At the DFT-PBE level, a sheet of HfSSe (+0.8% uniaxial strain along a shortest lattice vector) (remark: without LO-TO splitting) shows an ω_max(Γ) of 305 1/cm.
At the MACE-MPA-0 (machine-learned potential) level, monoclinic zirconium niobium molybdenum nitride ZrNbMoN3 in P2_1/m, monoclinic (remark: doubtful: it relaxed to a cell whose proportions differ from the given one's by over 8%; without LO-TO splitting) shows an ω_max(Γ) of 616 1/cm.
At the MACE-MPA-0 (machine-learned potential) level, monoclinic hafnium platinum silicide HfPt7Si8 in Pm, monoclinic (remark: without LO-TO splitting) shows an ω_max(Γ) of 378 1/cm.
At the DFT-PBEsol level, InBNP in P3m1 (-1.6% biaxial strain in the (0001) plane) (remark: without LO-TO splitting) shows an ω_max(Γ) of 940 1/cm.
According to PBEsol+D3, trigonal magnesium zinc oxide MgZnO2 in P3m1, trigonal (remark: without LO-TO splitting) has an ω_max(Γ) of 564 1/cm.
At the DFT (LDA) level, CuAu-I-type Ga2AsSb (remark: without LO-TO splitting) shows an ω_max(Γ) of 244 1/cm.
According to DFT-PBEsol, pyrite-type RuSe2 (remark: without LO-TO splitting) has an ω_max(Γ) of 283 1/cm.
According to PET-MAD-S 1.6 (machine-learned potential), B1 NbC (1.5 GPa) (remark: without LO-TO splitting) has an ω_max(Γ) of 414 1/cm. Experiment gives NbC (Fm-3m) at ambient pressure a zone-centre TO phonon of 567 cm⁻¹ (zone-centre optical mode, TO and LO not distinguished).